Crystal  Symmetry  Case  Functional  Remark  Result
NiSi  Pnma  dissolved Zn, rich limits set by the pure elements or spontaneous vacancies, ignoring other compounds  optB86b-vdW on r2SCAN geometries  the same calculation in r2SCAN missed its lab check  equilibrium activation energy of diffusion by Si vacancies, from its most stable site (Ni-rich) 2.21 eV; equilibrium activation energy of diffusion by Si vacancies, from its most stable site (Si-rich) 3.19 eV
TiSi2  Fddd, #70  Ga impurity, chemical potentials bounded by the elemental phases or spontaneous vacancy formation, competing compounds not considered  PBEsol on r2SCAN geometries  the same calculation in r2SCAN missed its lab check  equilibrium activation energy of diffusion by Si vacancies, from its most stable site (Ti-rich) 2.52 eV; equilibrium activation energy of diffusion by Si vacancies, from its most stable site (Si-rich) 3.52 eV
CoSi2  Fm-3m  dissolved Mg, rich limits set by the pure elements or spontaneous vacancies, ignoring other compounds  DFT (r2SCAN)  this method missed its lab check; this route is in doubt  equilibrium activation energy of diffusion by Si vacancies, from its most stable site (Co-rich) 3.33 eV; equilibrium activation energy of diffusion by Si vacancies, from its most stable site (Si-rich) 4.14 eV
TaSi2  P6222, #180  Li impurity, chemical potentials bounded by the elemental phases or spontaneous vacancy formation, competing compounds not considered  DFT (r2SCAN)  this method missed its lab check; this route is in doubt  equilibrium activation energy of diffusion by Si vacancies, from its most stable site (Ta-rich) 2.12 eV; equilibrium activation energy of diffusion by Si vacancies, from its most stable site (Si-rich) 2.81 eV